DFT results

Within rev-vdW-DF2, Hacac adsorbed on Ru(0001) (Hacac: acetylacetone (enol)) (remark: this method missed its lab check on binding energies) is found to have a free energy of adsorption with harmonic vibrational contributions at 200 °C and 10 Pa of -0.30 eV, a free energy of adsorption with harmonic vibrational contributions at 300 °C and 10 Pa of 0.01 eV and a free energy of adsorption with harmonic vibrational contributions at 400 °C and 10 Pa of 0.32 eV.
A nickel-for-boron substitution (Ni(B)) in boron nitride (BN) in F-43m was studied in r2SCAN with HSE06 band edges (remark: such peaks were too low in GaN; this method missed its lab check on levels), where its PL band maximum ħω_max for radiative capture of a VBM hole in charge state -1 equals 2.68 eV.
Within DD-PBE0, fluorine incorporated in place of oxygen in an amorphous InGaZnO4 network quenched at 3 kelvin per picosecond (host O site with Zn/In/Zn/In neighbours originally at 2.02/2.07/2.10/2.12 Å, E_F at CB minimum, w.r.t. ½F2 and ½O2) (remark: a learned potential made the glass; not checked against measurements; one site in one model; the ion has left its site, so it's more like an interstitial near a neutral vacancy) is found to have a formation energy in charge state -1 of 0.10 eV.
Within HSE06 ΔSCF on r2SCAN geometries, O on P's site in zinc-blende GaP in F-43m (charge +1, atom: Ga with 1 O at 2.02 Å and 3 P at 2.36 to 2.40 Å, 2.0 Å from the defect) (remark: such values missed their lab check, which had only other elements) is found to have a change in gallium 2p binding energy from its perfect-crystal value of 0.71 eV.
hydrolytic cleavage of the gallium–arsenic bond of the GaAs model compound Ga(OH)2(H2O)-AsH2 by H2O in an aqueous medium (no further explicit waters, etchant at 1 mol/L, hydrolysis) was studied in ωB97M-V/C-PCM//B3LYP-D4 (remark: this method missed its lab check; no saddle was found, so a constrained structure stands in for it; includes the metal's uptake of water; the metal may hold too few waters), where its G(TS2) − G(separated reactants) for the Ga–As bond-breaking step at 25 °C equals 81.5 kJ/mol.
Within rev-vdW-DF2, N(CH3)3 on Rh(111) with 9.9 preadsorbed AlCl per nm² (supercell area of 1.01 nm²) is found to have a Bader net charge Q_ads of 0.02 e, a Δφ on adsorption of -0.24 eV and a maximum harmonic vibrational wavenumber of the adsorbate of 3012 cm-1.
Within r2SCAN+rVV10, the reaction RuO4 → RuO4(H)* (in which the surface's Si-H bond parts, with what it took from the surface in brackets) on Si-H/NH-terminated β-Si3N4(0001) (6.0 and 6.0 nm⁻², respectively) (surface cell area 1.50 nm²) (remark: not checked against measurements) is found to have an energy of the adsorbed products relative to the separated reactants of -3.29 eV.
The reaction 2 Bi (top layer) → Bi2(g) + a dimer vacancy (desorption of a group V dimer) at the two atoms of one dimer (bare Bi and bare Bi) on clean Si(001)-2×1, strained by +3.0% in its plane, with its top layer of Bi (2.51 nm² supercell) was studied in HSE06-D3(BJ)//r2SCAN+rVV10 (remark: not checked against measurements; for the first to leave a perfect terrace), where its energy of reaction to the separated products equals 5.85 eV.
Within HSE, the tetragonal polymorph of ZrO2 (P42/nmc) with tin replacing 18.8% of the host cations (relaxed lattice parameters and positions (zero stress), one Zr26Sn6O64 SQS, no configurational averaging) (remark: not checked against measurements; the tetragonal cell is distorted, and is tetragonal only on average) is found to have a mean electronic dielectric constant of 4.59.
Within r²SCAN, Si at the Al Σ3 (111)[1-10] symmetric tilt GB (fcc) (solute on the Al site 2.3 Å away from the interface plane, boundary area of 0.83 nm² per solute atom) (remark: this method missed its lab check) is found to have a solute segregation energy, referenced to a substitutional site in bulk Al (negative values favour segregation) of 0.01 eV.
the gas-phase dissociation Nb(NtBu)F3 → Nb(NtBu)F2 + F was studied in B2GP-PLYP-D3(BJ)//ωB97X-D3(BJ) (remark: not checked against measurements), where its bond dissociation energy at 0 K equals 6.21 eV.
The reaction MoO2Cl2 → MoO2Cl* + Cl* (dissociative adsorption) on clean Cu(100) (1.01 nm² supercell) was studied in RPBE//r2SCAN+rVV10 (remark: not checked against measurements), where its energy of adsorption before reaction, with negative values for bound states equals 0.03 eV, its overall reaction energy, from the separated reactants to the product equals 0.02 eV and its energy of reaction from isolated reactants to product, at the best site identified equals -0.27 eV.